Task: estimate the PET-OMat-S (machine-learned potential) result for Bi₄Ca₂MnTi in P-4m2, No. 115 (remark: without LO-TO splitting).
Answer: highest zone-center phonon 201 cm⁻¹

Task: estimate the PET-OMat-S (machine-learned potential) result for C₃GeSi₃Sn in P3m1, No. 156.
Answer: formation energy 0.37 eV per atom